Simulation summary

[r2SCAN+U] Sr2NiWO6 [I4/m], (001) surface, ending in half a plane of Sr2O2 over NiWO4: local moment on the nickel atoms nearest the surface = 1.64 Bohr magnetons
[r2SCAN+U] La1 Mn2 O5(010) surface [No. 55], terminated by 2 O, with La beneath: local moment on the manganese atoms nearest the surface = 2.38 Bohr magnetons
[r2SCAN+U] Ca1 Cl1 Fe1 O2(201̄) surface [No. 12], OCl-terminated, with Fe beneath: local moment on the iron atoms nearest the surface = 3.76 Bohr magnetons
[r2SCAN] Ir1 O6 Pd1 Sr3(111) surface [No. 15], Sr-terminated, with Sr and 2 O beneath: local moment on the iridium atoms nearest the surface = 0.45 Bohr magnetons
[r2SCAN] tetragonal rutile VO₂(101) surface, O-terminated, with V beneath: local moment on the vanadium atoms nearest the surface = 0.39 Bohr magnetons
[r2SCAN+U] Ba1 F6 Mn1 Zn1(112̄0) surface [No. 149], F-terminated, with F and F beneath: local moment on the manganese atoms nearest the surface = 4.06 Bohr magnetons
[r2SCAN+U] Hf1 Mn1 O8 Sb2(130) surface [No. 65], terminated by a half-occupied layer of Sb, with 2 O beneath: local moment on the manganese atoms nearest the surface = 3.30 Bohr magnetons
[r2SCAN] Fe1 Te2 Zr6(101̄0) surface [No. 189], Zr-terminated, with Te beneath: local moment on the iron atoms nearest the surface = 1.48 Bohr magnetons
[r2SCAN+U] Fe(TeO3)F [P21/c], (001) surface, ending in F over FeO: local moment on the iron atoms nearest the surface = 3.73 Bohr magnetons
[r2SCAN+rVV10] Mo1 O5 V1(201) surface [No. 85], O-terminated, with O (out of VO₂), VO (out of VO₂) and O beneath: local moment on the vanadium atoms nearest the surface = 0.61 Bohr magnetons
[r2SCAN] Cr4 K1 O8(110) surface [No. 87], terminated by a half-occupied layer of K, with O beneath: local moment on the chromium atoms nearest the surface = 1.70 Bohr magnetons
[r2SCAN+rVV10] CsEuS2 [R-3m], (0001) surface, ending in half a plane of Cs over S: local moment on the europium atoms nearest the surface = 6.32 Bohr magnetons
[r2SCAN] Mn1 Rh1 Si1(100) surface [No. 62], Mn-terminated, with Rh beneath: local moment on the manganese atoms nearest the surface = 3.98 Bohr magnetons
[r2SCAN] Ce3Ga4Cl [I4/mcm], (110) surface, ending in half a plane of Ce2Cl2 over Ce: local moment on the cerium atoms nearest the surface = 1.18 Bohr magnetons
[r2SCAN+rVV10] Cs1 Mn1 Se3 Sm1(010) surface [No. 63], Cs-terminated, with 2 Se beneath (remark: 4f moments left out): local moment on the manganese atoms nearest the surface = 4.12 Bohr magnetons
[r2SCAN] Eu1 In2 Pd1(010) surface [No. 63], Eu-terminated, with 2 In beneath: local moment on the europium atoms nearest the surface = 6.90 Bohr magnetons
[r2SCAN] Sc1 Y1(001) surface [No. 51], Y-terminated, with Sc beneath: local moment on the yttrium atoms nearest the surface = 0.20 Bohr magnetons, local moment on the scandium atoms nearest the surface = 0.36 Bohr magnetons
[r2SCAN] Ce1 Rh1 Si3(100) surface [No. 107], Ce1 Rh1 Si3-terminated, with Ce1 Rh1 Si3 beneath: local moment on the cerium atoms nearest the surface = 0.98 Bohr magnetons
[r2SCAN] Cr1 Mn3 S6(112̄6) surface [No. 148], terminated by 2 S, with S beneath: local moment on the manganese atoms nearest the surface = 3.61 Bohr magnetons, local moment on the chromium atoms nearest the surface = 3.06 Bohr magnetons
[r2SCAN] Co2B [Pnma], (210) surface, ending in B over Co: local moment on the cobalt atoms nearest the surface = 1.81 Bohr magnetons
[r2SCAN+U] Ni2V2O7 [P21/c], (010) surface, ending in O (out of Ni2O5) over V, O, Ni2O4 (out of Ni2O5) and O: local moment on the nickel atoms nearest the surface = 1.66 Bohr magnetons
[r2SCAN+U] CaNiSi₂O₆ clinopyroxene(110) surface, O-terminated, with Ni beneath: local moment on the nickel atoms nearest the surface = 1.64 Bohr magnetons
[r2SCAN] Gd2 Mo3 O12(201) surface [No. 113], terminated by O (out of 3 O), with O, O, Gd, 2 O (out of 3 O) and O beneath: local moment on the gadolinium atoms nearest the surface = 6.82 Bohr magnetons
[r2SCAN] Tm3Fe4Ge4 [Immm], (101) surface, ending in half a plane of Tm over Tm and Ge (remark: 4f moments left out): local moment on the iron atoms nearest the surface = 2.85 Bohr magnetons
[r2SCAN] Cr2 Ga1 V3(100) surface [No. 123], terminated by a half-occupied layer of V, with Cr₂Ga beneath: local moment on the vanadium atoms nearest the surface = 2.04 Bohr magnetons
[r2SCAN] BiRu2O6 [P-31m], (10-11) surface, ending in O over O and Ru: local moment on the ruthenium atoms nearest the surface = 0.39 Bohr magnetons
[r2SCAN] Fe1 Ga8 Y2(101) surface [No. 123], terminated by a half-occupied layer of Ga, with Ga and Y beneath: local moment on the iron atoms nearest the surface = 2.35 Bohr magnetons
[r2SCAN] Cr2 O16 P5(010) surface [No. 13], terminated by 2 P, with 4 O beneath: local moment on the chromium atoms nearest the surface = 2.27 Bohr magnetons
[r2SCAN] Al1 Co1 Fe2(011) surface [No. 71], terminated by a half-occupied layer of Al, with Fe beneath: local moment on the iron atoms nearest the surface = 3.03 Bohr magnetons
[r2SCAN] Ba2 Co1 Cu2 O2 S2(001) surface [No. 139], terminated by a half-occupied layer of Cu, with S beneath: local moment on the cobalt atoms nearest the surface = 2.37 Bohr magnetons
[r2SCAN+rVV10] ReOF4 [C2/c], (001) surface, ending in F (out of ReF2) over O, F, Re, 2 F, F, F, ReF (out of ReF2), F, O, O, F, ReF2, O, F, F, Re, F, 2 F, 2 F, F, Re, F, F, O, ReF2 and F: local moment on the rhenium atoms nearest the surface = 0.34 Bohr magnetons
[r2SCAN+U] Cl3 Mn1 Rb1(210) surface [No. 221], terminated by a half-occupied layer of RbCl, with MnCl₂ beneath: local moment on the manganese atoms nearest the surface = 4.25 Bohr magnetons